Calculated properties

| Compound | Space group | Case | Method | Remark | Result |
|---|---|---|---|---|---|
| delafossite CoCuO2 | R-3m, rhombohedral | temperature: 300, grain: 20, mass of: Co, mass: 27.0 | Boltzmann equation in the hybrid HSE06, with Co's mass set to 27 | - | direction-averaged lattice thermal conductivity κ_lat at 300 K from the HSE06 phonon BTE with one element's atomic mass altered 128.81 W/m·K; lattice thermal conductivity along the most conductive direction at 300 K from the Boltzmann transport equation (HSE06, atomic mass of one element changed) 138.25 W/m·K; phonon thermal conductivity κph in the lowest-κ direction at 300 K, from the Boltzmann equation with the HSE06 hybrid functional and a modified mass for one element 109.94 W/m·K; κph along the most conductive direction divided by κph along the least conductive at 300 K (Peierls–Boltzmann equation, HSE06, one element's mass artificially changed) 1.26; HSE06-BTE mean phonon thermal conductivity κph at 300 K with no isotope disorder and the mass of one element substituted 131.89 W/m·K; mean relative phonon linewidth at 300 K (BTE, HSE06, one element's mass changed) 0.58 % |
| Au2CuO4 | I4_1/a, tetragonal | temperature: 300, mass of: Au, mass: 63.5 | Boltzmann equation in the hybrid HSE06, with Au's mass set to 63.5 | without scattering by spins | direction-averaged lattice thermal conductivity κ_lat at 300 K from the HSE06 phonon BTE with one element's atomic mass altered 41.23 W/m·K; lattice thermal conductivity along the most conductive direction at 300 K from the Boltzmann transport equation (HSE06, atomic mass of one element changed) 99.15 W/m·K; phonon thermal conductivity κph in the lowest-κ direction at 300 K, from the Boltzmann equation with the HSE06 hybrid functional and a modified mass for one element 12.27 W/m·K; κph along the most conductive direction divided by κph along the least conductive at 300 K (Peierls–Boltzmann equation, HSE06, one element's mass artificially changed) 8.08; HSE06-BTE mean phonon thermal conductivity κph at 300 K with no isotope disorder and the mass of one element substituted 41.68 W/m·K; HSE06 phonon BTE thermal conductivity in the a direction at 300 K with a modified mass for one atomic species 12.27 W/m·K |
| Cu2O2Pb | C2/c, monoclinic | temperature: 300, mass of: Pb, mass: 85.5 | Boltzmann equation in the hybrid HSE06, with Pb's mass set to 85.5 | - | direction-averaged lattice thermal conductivity κ_lat at 300 K from the HSE06 phonon BTE with one element's atomic mass altered 4.05 W/m·K; lattice thermal conductivity along the most conductive direction at 300 K from the Boltzmann transport equation (HSE06, atomic mass of one element changed) 5.38 W/m·K; phonon thermal conductivity κph in the lowest-κ direction at 300 K, from the Boltzmann equation with the HSE06 hybrid functional and a modified mass for one element 2.88 W/m·K; κph along the most conductive direction divided by κph along the least conductive at 300 K (Peierls–Boltzmann equation, HSE06, one element's mass artificially changed) 1.87; HSE06-BTE mean phonon thermal conductivity κph at 300 K with no isotope disorder and the mass of one element substituted 4.08 W/m·K; mean relative phonon linewidth at 300 K (BTE, HSE06, one element's mass changed) 2.40 % |
| Ba2CuO6Te | Cmc2_1, orthorhombic | temperature: 300, mass of: Te, mass: 183.8 | Boltzmann equation in the hybrid HSE06, with Te's mass set to 183.8 | without scattering by spins | direction-averaged lattice thermal conductivity κ_lat at 300 K from the HSE06 phonon BTE with one element's atomic mass altered 1.87 W/m·K; lattice thermal conductivity along the most conductive direction at 300 K from the Boltzmann transport equation (HSE06, atomic mass of one element changed) 2.31 W/m·K; phonon thermal conductivity κph in the lowest-κ direction at 300 K, from the Boltzmann equation with the HSE06 hybrid functional and a modified mass for one element 1.50 W/m·K; κph along the most conductive direction divided by κph along the least conductive at 300 K (Peierls–Boltzmann equation, HSE06, one element's mass artificially changed) 1.55; HSE06-BTE mean phonon thermal conductivity κph at 300 K with no isotope disorder and the mass of one element substituted 1.88 W/m·K; HSE06 phonon BTE thermal conductivity in the a direction at 300 K with a modified mass for one atomic species 2.31 W/m·K |
| O6Pt2Sn | C2/m, monoclinic | temperature: 300, mass of: Pt, mass: 55.0 | Boltzmann equation in the hybrid HSE06, with Pt's mass set to 55 | - | direction-averaged lattice thermal conductivity κ_lat at 300 K from the HSE06 phonon BTE with one element's atomic mass altered 54.37 W/m·K; lattice thermal conductivity along the most conductive direction at 300 K from the Boltzmann transport equation (HSE06, atomic mass of one element changed) 97.87 W/m·K; phonon thermal conductivity κph in the lowest-κ direction at 300 K, from the Boltzmann equation with the HSE06 hybrid functional and a modified mass for one element 22.50 W/m·K; κph along the most conductive direction divided by κph along the least conductive at 300 K (Peierls–Boltzmann equation, HSE06, one element's mass artificially changed) 4.35; HSE06-BTE mean phonon thermal conductivity κph at 300 K with no isotope disorder and the mass of one element substituted 55.94 W/m·K; mean relative phonon linewidth at 300 K (BTE, HSE06, one element's mass changed) 0.40 % |